DFT results

1. Y<sub>3</sub>RhPt<sub>2</sub>InGe<sub>2</sub> (space group Amm2): r²SCAN field gradient's asymmetry (Rh) 0.12, field gradient Vzz (Pt) 43.9 ×10²¹ V/m², field gradient's asymmetry (Pt) 0.15
2. Mg2VAu8 (space group C2/m): r²SCAN field gradient's asymmetry (Mg) 0.19, field gradient Vzz (V) 1.41 ×10²¹ V/m², field gradient's asymmetry (V) 0.57
3. La<sub>2</sub>Rh<sub>4</sub>AuAs<sub>3</sub> (space group P-4m2): r²SCAN field gradient's asymmetry (La) 0.19, field gradient Vzz (Au) 3.40 ×10²¹ V/m², field gradient's asymmetry (Au) 0.00
4. W<sub>2</sub>FePt (space group P4/mmm): r²SCAN field gradient's asymmetry (W) 0.08, field gradient Vzz (Pt) -19.1 ×10²¹ V/m², field gradient's asymmetry (Pt) 0.00
5. Y<sub>3</sub>PtGa<sub>3</sub>Ge<sub>2</sub> (space group P-62m): r²SCAN field gradient's asymmetry (Y) 0.21, field gradient Vzz (Pt) -1.14 ×10²¹ V/m², field gradient's asymmetry (Pt) 0.00
6. LaMgIrSi<sub>2</sub> (space group I-4m2): r²SCAN field gradient's asymmetry (Si) 0.92
7. Hg<sub>2</sub>TlBr (space group Cmcm): r2SCAN+rVV10 field gradient's asymmetry (Tl) 0.14
8. Ba<sub>8</sub>SbP<sub>4</sub> (space group C2/m): r2SCAN+rVV10 field gradient's asymmetry (Sb) 0.11
9. Sn3TeS2 (space group Immm): r2SCAN+rVV10 field gradient's asymmetry (Te) 0.10, field gradient's asymmetry (S) 0.25
10. TlAuCl<sub>2</sub>F<sub>2</sub> (space group C2/c): r2SCAN+rVV10 field gradient's asymmetry (Tl) 0.52, field gradient Vzz (Au) 9.77 ×10²¹ V/m², field gradient's asymmetry (Au) 0.07, quadrupole coupling size (Au) 129 MHz, highest NQR line (Au) 64.6 MHz
11. TaNiPt<sub>4</sub> (space group Cmmm): r²SCAN field gradient's asymmetry (Ta) 0.19
12. La<sub>2</sub>NiPtSi<sub>4</sub> (space group Amm2): r²SCAN field gradient's asymmetry (Ni) 0.05, field gradient Vzz (Pt) -5.10 ×10²¹ V/m², field gradient's asymmetry (Pt) 0.71
13. HfTiMn<sub>2</sub>Ir<sub>2</sub>Al<sub>2</sub> (space group P-4m2): r²SCAN field gradient's asymmetry (Hf) 0.13
14. La<sub>2</sub>Au<sub>2</sub>In (space group P4/mbm): r²SCAN field gradient's asymmetry (La) 0.29, field gradient Vzz (Au) 26.6 ×10²¹ V/m², field gradient's asymmetry (Au) 0.03
15. CoNi<sub>2</sub>Pt (space group Pmm2): r²SCAN field gradient's asymmetry (Co) 0.19, field gradient Vzz (Pt) -11.1 ×10²¹ V/m², field gradient's asymmetry (Pt) 0.78
16. BaCaMg<sub>2</sub>Rh (space group P4/mmm): r²SCAN field gradient's asymmetry (Mg) 0.14
17. V<sub>3</sub>WIr<sub>4</sub> (space group Cmmm): r²SCAN field gradient's asymmetry (W) 0.12
18. Cs<sub>4</sub>NaHg<sub>3</sub>F<sub>12</sub> (space group Im-3m): r²SCAN field gradient's asymmetry (Hg) 0.00, quadrupole coupling size (Hg) 99.0 MHz, highest NQR line (Hg) 49.5 MHz
19. UIrGa (space group P-62m): r²SCAN field gradient's asymmetry (Ga) 0.35
20. MgPd<sub>3</sub>Au<sub>2</sub> (space group P-62m): r²SCAN field gradient's asymmetry (Pd) 0.12
21. Fe<sub>2</sub>Rh<sub>5</sub>Ir<sub>2</sub> (space group P-1): r²SCAN field gradient's asymmetry (Fe) 0.33, field gradient Vzz (Ir) 1.96 ×10²¹ V/m², field gradient's asymmetry (Ir) 0.65, quadrupole coupling size (Ir) 38.7 MHz, highest NQR line (Ir) 20.7 MHz
22. CrNiRhPt (space group Pmmm): r²SCAN field gradient's asymmetry (Cr) 0.46, field gradient's asymmetry (Ni) 0.10
23. Ba<sub>2</sub>BiSbSe<sub>5</sub> (space group Cmc2<sub>1</sub>), 121Sb Mössbauer spectrum: r2SCAN+rVV10 field gradient's asymmetry (Sb) 0.08
24. LaGdOs<sub>2</sub>P<sub>2</sub>O<sub>2</sub> (space group P4mm): r²SCAN field gradient's asymmetry (Os) 0.04, quadrupole coupling size (Os) 480 MHz, highest NQR line (Os) 240 MHz
25. PtBeSi (space group Pnma): r²SCAN field gradient's asymmetry (Si) 0.44
26. Hf<sub>4</sub>Ir<sub>3</sub>Zn (space group I4/mmm): r²SCAN field gradient's asymmetry (Hf) 0.05
27. FePt<sub>2</sub> (space group Cmcm): r²SCAN field gradient's asymmetry (Fe) 0.64
28. CrRh<sub>6</sub>Ir (space group P4/mmm): r²SCAN field gradient's asymmetry (Cr) 0.07, field gradient Vzz (Ir) 4.33 ×10²¹ V/m², field gradient's asymmetry (Ir) 0.10
29. PdAu<sub>2</sub>Ge<sub>4</sub> (space group P2/m): r²SCAN field gradient's asymmetry (Pd) 0.02, field gradient Vzz (Au) 10.2 ×10²¹ V/m², field gradient's asymmetry (Au) 0.88
30. RbNa<sub>2</sub>Hg<sub>2</sub>Br<sub>7</sub> (space group Imm2): r2SCAN+rVV10 field gradient's asymmetry (Rb) 0.20
31. La<sub>5</sub>Pd<sub>2</sub>In (space group I4/mcm): r²SCAN field gradient's asymmetry (Pd) 0.01
32. Y<sub>5</sub>SnSi<sub>2</sub> (space group I4/mcm), 119Sn Mössbauer spectrum: r²SCAN field gradient's asymmetry (Sn) 0.00